Computed values

PBEsol ΔSCF on HSE06 geometries run on SiO2 on Si(110), Si atom (bonded to 3 O at 1.62 to 1.63 Å and 1 Si at 2.55 Å; 1.3 Å from the defect's centre; 5.3 Å into the amorphous SiO2 from the other interface) at an O vacancy (charge 0; 5.5 Å into the amorphous SiO2 from the interface) in a stack (remark: atoms' shifts narrowly missed their lab check; one small model of the interface; the frozen core made Si's shifts 12% too large in test molecules; includes this model's interface dipole) finished: Si 2p binding energy shift with respect to the average in the interior of defect-free silicon = 3.27 eV, initial-state contribution to the Si 2p core-level shift relative to the mean line position inside the defect-free Si = 1.47 eV, contribution of final-state effects to ΔEB(Si 2p), measured from the mean EB inside the Si without the defect = 1.80 eV